Simulation summary

HSE06 ΔSCF on r2SCAN geometries predicts that a N–S defect pair (N_i–S_C) in 4H-silicon carbide (4H polytype, charge +1, on the C site with 4 Si at 1.88 to 1.90 Å, atom: S with 4 Si at 2.14 to 2.19 Å and 1 N at 2.64 Å, part of the defect) (remark: such values missed their lab check, which had only other elements) has a S 2p core-level binding energy shift relative to substitutional S on the C site in charge state +2 of -0.63 eV.
hybrid DFT (HSE06) gives an Y–Ta defect pair (YHf–TaHf) in polar orthorhombic hafnia (space group Pca21, orthorhombic) (charge +1, spin 1/2, about C1 symmetry, nucleus: O with 3 Hf at 2.05 to 2.28 Å, 2.38 Å from the atom with the most spin) (remark: the electron may be partly the host's own) a smallest-magnitude principal value of the ¹⁷O hyperfine tensor of 6.35 MHz, a principal component of A(¹⁷O) with the second-largest magnitude of 7.12 MHz, a largest-magnitude principal value of the ¹⁷O hyperfine tensor of -121 MHz and a core-polarization contribution to the ¹⁷O isotropic hyperfine coupling constant of 36.4 MHz.
ωB97M-V with measured sublimation enthalpies gives the reaction Rh(EtCp)(cod)(g) + 30 HCOOH(g) → Rh(s) + 45 CO(g) + 51/2 H2(g) + 15 H2O(g) (cod: 1,5-cyclooctadiene) (remark: this method missed its lab check) a ΔH_rxn(298 K) of 29.10 eV.
optB88-vdW on rev-vdW-DF2 geometries gives an ordered monolayer of the alcohol C8H18O (R-OH → RO* + ½ H2, R = octyl) on bare Ta(110) substrate (areal density 3.72 nm⁻², 2-molecule supercell) (remark: not checked against measurements; noisy by about 0.05 eV) a substrate workfunction (WF) before SAM deposition of 4.99 eV.
PBEsol on HSE06 geometries predicts that a N–Ga defect pair (NO–GaZr) in monoclinic zirconium dioxide (charge +3, spin 1/2, on the O site with 3 Zr at a mean 2.09 Å, about C1 symmetry, nucleus: Zr with 7 O at 2.07 to 2.31 Å, 3.26 Å from the atom with the most spin) (remark: the isotropic part is numerically unsure by about 3 MHz; the isotropic part lacks core polarization) has a ⁹¹Zr isotropic hyperfine coupling constant of -19.5 MHz.
r2SCAN+rVV10 predicts that Nb_6 supported on non-terminated Si(100) with a p(2×2) buckled-dimer structure (most stable 3D or vertical isomer) (remark: an atom lies within the surface) has a r_min(Nb-Nb) within the cluster of 2.26 Å, a min. distance to a surface silicon atom of 2.51 Å, a qB(cluster) of 3.46 e, a sum of the Hirshfeld spin moments of the cluster atoms of 0.2 μB and a cluster–support adhesion energy, E_adh (gas-phase cluster fixed in the adsorbed geometry as reference, positive for binding) of 19.07 eV.
DFT (r2SCAN) gives an O atom (bonded to 3 In and 1 Ga at 2.03 to 2.40 Å) in amorphous indium gallium oxide with an atomic In:Ga ratio of 3:1 (quenched structure 5, no defects) (remark: such values missed their lab check; a learned potential made the glass) a ¹⁷O C_Q of -2.96 MHz and an EFG asymmetry parameter η of 0.66.
hybrid DFT (HSE06) gives Rh on Ge's site in rutile GeO2 (space group P42/mnm) (charge 0, spin 1/2, about D2h symmetry, nucleus: O with 3 Ge at 1.87 to 1.92 Å, 3.46 Å from the atom with the most spin, mean of 4 alike) an isotropic ¹⁷O hyperfine constant A_iso of 0.93 MHz, a ¹⁷O dipolar hyperfine coupling T (A∥ = a_iso + 2T) of 0.27 MHz, an eQV_zz/h at the ¹⁷O nucleus of 7.97 MHz, an EFG asymmetry parameter η of 0.04, an atomic spin population (Voronoi partitioning) of 0.001 electrons and an integrated p spin density inside the atomic PAW sphere of 0.001 electrons.
r2SCAN+rVV10//rev-vdW-DF2 predicts that adsorbed Al(C2H5)Cl2 → adsorbed Al(C2H5)Cl + adsorbed Cl on η2-CuAl(001) with Al/Cu termination, lattice axes labelled so that b < c < a (remark: the same calculation in rev-vdW-DF2 missed its lab check) has a barrier height from the adsorbed reactant to the transition state of 0.74 eV and a transition-state energy relative to the gas-phase reactant of -1.58 eV.
r2SCAN+rVV10//rev-vdW-DF2 gives atomic I adsorbed on Ir(111) precovered with 1.9 (MeCp) per nm² (1.61 nm² cell) (remark: the same calculation in rev-vdW-DF2 missed its lab check on clean surfaces) an adsorption energy (negative values indicate binding) of -3.13 eV.
DFT-LDA gives wurtzite Zn0.67Mg0.33O with Be on 4.17% of the cation sites (stress-free, one quasi-random Zn30Mg16Be2O48 cell, single domain) (remark: not checked against measurements) a stiffness matrix element C11 of 217 GPa, a stiffness matrix element C12 of 128 GPa, a stiffness matrix element C13 of 115 GPa, a stiffness matrix element C33 of 211 GPa and a stiffness matrix element C44 of 44 GPa.
RPBE//rev-vdW-DF2 predicts that Mo(PF3)3(ads) on Mo5Si3(110) with Si termination (remark: the same calculation in rev-vdW-DF2 missed its lab check) has an energy of formation from Mo(s), HF(g), PH3(g) and H2(g) of -4.26 eV.